Computed values

compound & symmetry & case & method & remark & result \\
\hline
GaN & - & Be–Mg complex (Be$_\text{Ga}$–Mg$_\text{Ga}$), net spin moment: 0 μB for charge 0, 1 μB for charge -1 & r²SCAN & one charge is never the lowest (negative U); the spin is unsure; one charge would lose its carrier to a band; from an extrapolated curve; such values missed their lab check & relaxation energy in charge state 0, from the equilibrium geometry of charge state -1 0.23 eV; relaxation energy in charge state -1, from the equilibrium geometry of charge state 0 3.46 eV \\
a-InGaZnO (In:Ga:Zn = 5:1:6) & - & In atom (bonded to 5 O; 3.51 Å from the defect) at interstitial H (charge -1; as a hydroxyl; nearest metals Zn at 2.5 Å, Zn at 2.6 Å, Ga at 2.7 Å, In at 2.7 Å and In at 2.8 Å) & LAK on r²SCAN geometries & such values missed their lab check, which had only other elements; a learned potential made the glass; it may ionize in a larger cell; metals trap two of the electrons, and in HSE06 such forms are almost never as stable as charge +1; includes a lasting rearrangement of the glass & ¹¹⁵In quadrupole coupling C_Q (eQV_zz/h) 219 MHz \\
β-Si$_{3}$N$_{4}$ & - & Ge–P complex (Ge$_\text{Si}$–P$_\text{Si}$), charge 0, spin 1/2, about C1 symmetry, nucleus: Ge with 4 N at 1.86 to 2.02 Å, part of the defect and with the most spin & r²SCAN on HSE06 geometries & this charge is never the stable one & ⁷³Ge quadrupolar coupling constant 28.7 MHz; N↑ − N↓ in the atom's Voronoi cell 0.370 electrons \\
anatase TiO$_{2}$/SiO$_{2}$ (001) superlattice & - & period: 2 + 1 cation planes, stress: zero, space group: C2/c & r²SCAN+rVV10 & not checked against measurements & fractional contribution of oxygen to the valence band edge 0.89; fractional contribution of titanium to the valence band edge 0.11; Ti contribution to the conduction band minimum 0.98 \\
hafnium on the aluminum site near the interface of a-HfO$_{2}$ on a-Al$_{2}$O$_{3}$ & - & z = 2.1 Å into a-Al$_{2}$O$_{3}$ (z = 0 at interface 1), bonding neighbors: 5 O & TASK & one site in one model; the glass itself may hold the carrier; the same calculation in HSE06 missed its lab check & defect level (+1/0) above E$_{V}$ of a-HfO$_{2}$ 5.17 eV \\
monoclinic ZrO$_{2}$ & - & Ge–Nb complex (Ge$_\text{Zr}$–Nb$_\text{Zr}$), charge +1, atom: Nb with 7 O at 1.92 to 2.32 Å, part of the defect & HSE06 ΔSCF on r²SCAN geometries & such values missed their lab check, which had only other elements & Nb 3d core-level binding energy shift relative to substitutional Nb on the Zr site in charge state +1 -0.24 eV \\
a-InGaZnO (In:Ga:Zn = 2:1:3) & - & O atom (bonded to 3 Zn at 1.89 to 1.91 Å), no defects, quench #7 & LAK on r²SCAN geometries & such values missed their lab check; a learned potential made the glass & ¹⁷O QCC (C_Q) 4.20 MHz \\
amorphous ternary oxide containing indium and zinc in a mole ratio of 1 to 3 & - & O atom (bonded to 1 In and 3 Zn; 2.49 Å from the defect) at an O vacancy (charge +2; the missing O was bonded to 1 In and 3 Zn; nearest metals Zn at 2.3 Å, In at 2.3 Å, Zn at 2.6 Å, Zn at 2.7 Å and Zn at 2.7 Å) & LAK on r²SCAN geometries & such values missed their lab check; a learned potential made the glass & ¹⁷O QCC (C_Q) -2.20 MHz \\
AlP (F-43m) with C on 6.25% of the P sites (1.5×10²¹ cm⁻³) & - & periodic array of neutral dopants, at the undoped r2SCAN lattice, no spin-orbit coupling & r²SCAN & the same calculation in HSE06 missed its lab check & computed bandgap shift of the undoped host with the same number of holes and a uniform compensating background 0.053 eV; Drude effective mass of the pure host with as many valence-band holes on a homogeneous negative background 0.672 m_0; unscreened free-carrier plasma energy of the dopant-free host under p-type jellium doping to the same carrier concentration 1.77 eV \\
wet-chemical step in which aqueous HF$_{2}$⁻ breaks the Si-Cl bond on post-halogen-etch silicon (modeled as the cluster Si(SiH$_{3}$)$_{3}$-Cl) & - & 2 added explicit waters, c(etchant) = 1 mol/L, along the associative path & r²SCAN-D4/SMD//B3LYP-D4 & this method missed its lab check; rough, as its top isn't a saddle & activation free energy at 25 °C (largest rise from the reactants or any earlier minimum) 21.0 kJ mol⁻¹; per-bond log10 TST rate (rate in s⁻¹) for 1 M etchant at T = 25 °C 9.1 \\
hydroxylated monoclinic HfO$_{2}$(-111) with terminal and bridging OH densities of 2.3 and 2.3 nm⁻² respectively & - & band of the antisymmetric C-F stretch of CF bonded to C and two F (the lower in wavenumber of 2 such; one mode per cell) at the reacting site after the step OH* + CF3COOH → O2CCF3* + H2O, 1.3 nm² surface cell & r²SCAN+rVV10 & the product may have lower forms & ⟨d⟩ of the stretching bonds 1.348 Å; k$_{∥}$ (Cartesian, interatomic, along the bond) 23.6 eV/Å² \\
bare α-quartz SiO$_{2}$(0001), closed by siloxane bridges & - & band of the rock of CH3 bonded to Si (mixed with the antisymmetric Si-C stretch of CH3 bonded to Si; the 3rd highest in wavenumber of 3 such; 2 modes per cell) at the reacting site after the step SiMe3(NMe2) → SiMe3* + NMe2*, 1.4 nm² surface cell & PBEsol & not checked against measurements; the product may have lower forms & infrared band strength per cell for out-of-plane polarisation 0.0 km/mol \\
α-Al$_{2}$O$_{3}$ & R-3c, no. 167 & Ga–Cu complex (Ga$_\text{Al}$–Cu$_\text{i}$), charge +2, spin 1/2, about C1 symmetry, nucleus: O with 1 Cu at 1.90 Å, 3 Al at 1.90 to 2.09 Å and 1 Ga at 2.17 Å, 1.9 Å from the atom with the most spin & HSE06 & - & Fermi contact hyperfine coupling a$_{iso}$ of ¹⁷O -38.4 MHz; ¹⁷O anisotropic hfi parameter (A∥ − a)/2 -17.2 MHz; ¹⁷O quadrupolar coupling constant C$_{Q}$ 2.61 MHz; nuclear quadrupole coupling asymmetry η 0.79; N↑ − N↓ in the atom's Voronoi cell 0.091 electrons; net s-electron spin within the atom's projector augmented-wave sphere 0.005 electrons \\
a rearranged form of fluorinated hexagonal La2O3(0001), with F, after adsorbing 0.8 HF per nm² & - & 1.20 nm² cell & r²SCAN+rVV10 & a rebuilt layer, which a real surface needn't reach & mean q$_{Bader}$ of added F (bound to 4 La, at least one of them > 0.6 Å above the F) -0.81 e; mean bonded F–La interatomic distance for introduced fluorine (coordinated by 4 La, at least one exceeding its height by more than 0.6 Å) 2.562 Å \\
one nitrogen atom introduced into the amorphous Ta$_{4}$N structure & - & single cell, most stable site, Ta neighbors at 2.14, 2.15, 2.18, 2.20, 2.27, 2.30 Å & r²SCAN & a learned potential made the glass & QTAIM charge on N -1.74 e; approximate partial volume of N 2.6 Å³; largest shift in a host atom's position (one tantalum atom) 0.13 Å \\
Ga$_{2}$O$_{3}$ with an amorphous structure & - & Ga atom (bonded to 4 O; 3.53 Å from the defect) at an O vacancy with one H 2.3 Å away (charge -1; as H on metal; the missing O was bonded to 3 Ga; the metals nearest to the vacant site are Ga at 1.0 Å, Ga at 1.7 Å, Ga at 3.0 Å, Ga at 3.5 Å and Ga at 3.6 Å) & r²SCAN & not checked against measurements; a learned potential made the glass; metals trap two of the electrons; includes a lasting rearrangement of the glass; without the cell's charged background, about 0.2 eV higher per unit of positive charge; with the core hole its sign may differ & Ga 1s binding energy shift in the initial-state approximation, relative to the Ga mean in the pristine film 0.27 eV; Ga 1s BE shift (initial state only, same atom, defective minus pristine) -0.04 eV \\
MgO & - & B dopant on a Mg site (B$_\text{Mg}$), net spin moment: 0 μB for charge +1, 1 μB for charge 0 & HSE06 + one-dimensional multiphonon theory & from an extrapolated curve; near or past the s-wave limit, so it only shows fast capture; such values missed their lab check badly, and real capture can be far faster & direct NMP electron capture cross section, 300 K, charge state +1 4.1e-14 cm²; direct NMP electron capture cross section, 150 K, charge state +1 5.6e-14 cm²; direct NMP electron capture cross section, 450 K, charge state +1 4.8e-14 cm²; electron trapping coefficient at 300 K via direct multiphonon emission, trap charge state +1 prior to capture 8.1e-07 cm³/s; apparent activation energy for thermally activated electron capture, from σ$_{n}$(T) near 300 K, capture at charge +1 0.00 eV \\
orthorhombic ZrSi$_{2}$ & Cmcm, no. 63 & isolated 0.73 nm thick (001) slab, number of atomic layers: 4, T: 300 K, transport axis: [1-10] & PBEsol + non-self-consistent spin-orbit coupling on rescaled r²SCAN geometries & not checked against measurements & width-normalized ballistic conductance 4.51 G₀/nm; area-specific ballistic conductance G$_{bal}$/A 0.481 ×10¹⁵ S/m²; ballistic conductance per unit area relative to bulk 1.99; relative conductivity σ/σ$_{bulk}$ (constant-τ approximation, same τ for both) 2.29 \\
wurtzite AlN & P63mc & Si on Al's site next to a vacancy of Al, charge +1, spin 3/2, about C1 symmetry, nucleus: Al with 4 N at 1.87 to 1.92 Å, 5.05 Å from the atom with the most spin & DD-PBE0 on HSE06 geometries & the ground state is unsure; the isotropic part lacks core polarization & isotropic ²⁷Al HFCC -10.1 MHz; ²⁷Al dipolar hyperfine coupling b (A$_{∥}$ = a$_{iso}$ + 2b) 0.41 MHz \\
reaction cyclo[CH(SiCl$_{2}$)CHCHCHCH]* → cyclo[CH(SiCl)CHCHCHCH]* + Cl* on Si-terminated Mo$_{5}$Si$_{3}$(110) & - & - & optB88-vdW//rev-vdW-DF2 & not checked against measurements & Δ$_{r}$E for separately adsorbed species -0.33 eV \\
the aqueous cleavage of the Ge-O bond of Ge(SiH3)3-OH (a cluster model of SiGe) by water & - & 3 further explicit waters, in pure water, direct path with no adduct & PBE0-D3(BJ)/SMD//B3LYP-D4 & this method missed its lab check & activation free energy at 25 °C (largest rise from the reactants or any earlier minimum) 107.8 kJ mol⁻¹; base-10 logarithm of the per-bond Eyring rate (s⁻¹) in neat water at 25 °C -6.1 \\
single W adatom on a coherently strained Ag bilayer on a substrate of Mo(110) & - & - & RPBE & not checked against measurements; a lower site may have been missed; the adatom is metastable, as it's lower once it enters or rearranges the surface; it may sink or react before it hops; the added element's arrangement is assumed & E$_{exch}$, barrier for swapping with a top-layer atom 0.294 eV \\
amorphous As2Se3 & - & one N2 molecule, at one cell's lowest site, centred 2.93 Å from the nearest atom of the undisturbed glass, closest contact N to Se 3.33 Å & r²SCAN on r²SCAN+rVV10 geometries & not checked against measurements; a learned potential made the glass & solution energy E$_{sol}$ (gas-phase reference, negative = bound) 0.08 eV \\
amorphous In-Ga oxide (In:Ga = 3:1) & - & In atom (bonded to 4 O; 3.96 Å from the defect) at an O vacancy with one H 3.2 Å away (charge -1; as H on metal; the missing O was bonded to 4 In; the metals nearest to the vacant site are In at 1.8 Å, In at 1.8 Å, In at 2.4 Å, In at 3.8 Å and In at 3.8 Å) & r²SCAN & not checked against measurements; a learned potential made the glass; metals trap two of the electrons, and in HSE06 such forms are almost never as stable as charge +1; without the cell's charged background, about 0.2 eV higher per unit of positive charge; with the core hole its sign may differ & In 1s binding energy shift in the initial-state approximation, relative to the In mean in the pristine film -0.05 eV; In 1s BE shift (initial state only, same atom, defective minus pristine) -0.29 eV \\